Simulation summary

Q: What does G0W0 from r²SCAN + r²SCAN+rVV10 relaxation energies give for the Si$_{i}$ defect in As2 Se3 in C2/m (remark: a lower state may be missing; not converged with the cell's size; not checked against measurements)?
A: The (2+/0) thermodynamic transition level above the valence band edge is 0.71 eV.

Task: estimate the r²SCAN+rVV10 with HSE06 band edges result for the Sn$_{Se}$ defect in ordered Mg$_{0.5}$Zn$_{0.5}$Se in P-4m2 (chemically ordered alloy) (remark: an unsure finite-size correction; the host's gap may be too narrow).
Answer: (3+/+) thermodynamic transition level above the valence band edge 0.84 eV and (3+/+) thermodynamic transition level below the conduction band edge 2.10 eV

Task: estimate the r2SCAN result for the Sr$_{Hf}$ defect in ordered Hf$_{0.5}$Zr$_{0.5}$O$_2$ in Pc (total spin moment of 1 μB in the +1 charge state and 0 μB in the 0 charge state) (remark: the same atoms are lower as another defect; the host itself traps this carrier about as well; this method missed its lab check).
Answer: (+/0) thermodynamic transition level above the valence band edge 0.05 eV and (+/0) thermodynamic transition level below the conduction band edge 4.42 eV

Task: estimate the HSE06 result for the (Sn$_{In}$–W$_{In}$) defect complex in Ga1 In1 O4 Zn1 in P2/m (ordered cations, on the In site with 6 O neighbours (mean 2.19 Å) and the In site with 6 O neighbours (mean 2.19 Å), spin 1 μB at q = +3 and 2 μB at q = +2, metastable configuration at q = +3) (remark: the pair isn't bound at some charges).
Answer: (3+/2+) thermodynamic transition level above the valence band edge 2.22 eV and (3+/2+) thermodynamic transition level below the conduction band edge 0.80 eV

Task: estimate the G0W0 from r²SCAN + r²SCAN relaxation energies result for the Ru$_{Al}$ defect in luzonite-type Ga$_{0.75}$Al$_{0.25}$As (chemically ordered alloy) (remark: less sure for a partly filled d or f shell; not converged with the cell's size; not checked against measurements).
Answer: (+/0) thermodynamic transition level above the valence band edge 0.94 eV

Task: estimate the DD-RSH-CAM result for the Re$_{Hf}$ defect in CdI2-type HfS$_2$ (remark: spin-orbit coupling matters here, and is left out; less sure for a partly filled d or f shell).
Answer: (0/-) thermodynamic transition level above the valence band edge 1.74 eV and (0/-) thermodynamic transition level below the conduction band edge 0.32 eV

Task: estimate the HISS result for F on O's site in HfSiO4 in I41/amd (net spin 1 μB at charge 0 and 0 μB at charge -1) (remark: one charge is never the lowest (negative U); this method missed its lab check).
Answer: (0/-) thermodynamic transition level above the valence band edge 5.55 eV and (0/-) thermodynamic transition level below the conduction band edge 2.66 eV

Task: estimate the r2SCAN result for interstitial O in amorphous In-Ga-Zn oxide (In:Ga:Zn = 1:2:1) (at a site where it rests at charge 0 as a peroxide ion, with O bonded to Ga at 1.87 Å, Zn at 2.22 Å, and O bonded to Zn at 1.96 Å, In at 2.15 Å) (remark: a learned potential made the glass; not checked against measurements, and a related check on crystals missed; one site in one model; includes a lasting rearrangement of the glass).
Answer: (0/2-) thermodynamic transition level above the valence band edge 0.72 eV

Task: estimate the HSE06 result for the (La$_{Hf}$–Zr$_{Hf}$) defect complex in baddeleyite-type HfO$_2$ (total spin moment of 3 μB in the +2 charge state and 2 μB in the +1 charge state) (remark: the host itself traps this carrier about as well).
Answer: (2+/+) thermodynamic transition level above the valence band edge 0.23 eV and (2+/+) thermodynamic transition level below the conduction band edge 5.49 eV

Task: estimate the r2SCAN result for the (Hf$_{La}$–Sr$_{La}$) defect complex in A-La$_2$O$_3$ (lowest-energy structure taken separately for each charge) (remark: not checked against measurements).
Answer: (-/2-) thermodynamic transition level above the valence band edge 4.21 eV

Task: estimate the r²SCAN+rVV10 result for isolated Sb adatom on an unsupported GaSe monolayer (remark: such values missed their lab check).
Answer: (2+/+) thermodynamic transition level above the valence band edge -0.80 eV, (2+/+) thermodynamic transition level below the conduction band edge 3.39 eV, vacuum-aligned ε(+2/+1) -6.88 eV, (+/0) thermodynamic transition level above the valence band edge 0.90 eV, (+/0) thermodynamic transition level below the conduction band edge 1.69 eV and vacuum-aligned ε(+1/0) -5.18 eV

Task: estimate the DD-RSH-CAM result for interstitial Ru in MgAl2O4 spinel in Fd-3m (remark: a lower state may be missing; the guest may have taken a host atom's site; less sure for a partly filled d or f shell; an unsure finite-size correction; the carriers may be the host's own; a charge may not be stable; the host's gap may be too wide; this method missed its lab check).
Answer: (5+/4+) thermodynamic transition level above the valence band edge 1.29 eV and (5+/4+) thermodynamic transition level below the conduction band edge 7.94 eV

Q: What does r²SCAN+rVV10 give for the adjacent Nb_Mo–P_S complex in free-standing monolayer 2H-MoS$_2$ (remark: such values missed their lab check)?
A: The (0/-) thermodynamic transition level above the valence band edge is 0.60 eV, the (0/-) thermodynamic transition level below the conduction band edge is 1.17 eV, the vacuum-aligned ε(0/-1) is -5.56 eV, the (-/2-) thermodynamic transition level above the valence band edge is 1.69 eV, the (-/2-) thermodynamic transition level below the conduction band edge is 0.08 eV and the vacuum-aligned ε(-1/-2) is -4.47 eV.

Task: estimate the dielectric-dependent range-separated hybrid r²SCAN result for Ti on W's site in free-standing monolayer WS2 (2H) under 2% biaxial compression (remark: depends on the cell's size; such values missed their lab check).
Answer: (+/0) thermodynamic transition level above the valence band edge 0.22 eV, (+/0) thermodynamic transition level below the conduction band edge 2.90 eV and vacuum-aligned ε(+1/0) -6.14 eV

Task: estimate the DD-r²SCAN result for K on Al's site in wurtzite AlN in P63mc (net spin 1 μB at charge +1 and 0 μB at charge 0) (remark: the spin is unsure; may be a broken-symmetry spin state).
Answer: (+/0) thermodynamic transition level above the valence band edge 1.73 eV and (+/0) thermodynamic transition level below the conduction band edge 4.92 eV

Task: estimate the HSE06 result for carbon on an outer N site in a free-standing MoSi$_2$N$_4$ monolayer (remark: a shallow level, mostly set by the cell's size; depends on the cell's size; such values missed their lab check).
Answer: (0/-) thermodynamic transition level above the valence band edge 0.46 eV, (0/-) thermodynamic transition level below the conduction band edge 1.83 eV and vacuum-aligned ε(0/-1) -5.34 eV